compound, space group, case, functional, result
SrCa3Pt2Pd, R3m, -, PET-OMat-S (machine-learned potential), energy of formation -0.8 eV per atom
(11-20)-oriented rhombohedral Ca3La2 surface, R-3m, 5.6 Å thick layer, HISS, work function 2.8 eV